First-principles data

At the PET-MAD-S 1.6 (machine-learned potential) level, In5P2Sb3 (Imm2, no. 44) shows a bulk modulus of 50 GPa.